{"compound": "SrMg2V2O8", "space_group": "R3m, rhombohedral", "method": "PET-OMat-S (machine-learned potential)", "remark": "doubtful: the cell and its end members may not have kept one structure", "formation energy referenced to the R-3m phases of Sr3V2O8 and Mg3V2O8 [meV atom⁻¹]": 115}
{"compound": "Sr2MgV2O8", "space_group": "R-3m, rhombohedral", "method": "PBEsol+U", "remark": "doubtful: it includes the strain energy of another functional's geometry", "formation energy referenced to the R-3m phases of Sr3V2O8 and Mg3V2O8 [meV atom⁻¹]": 89.31}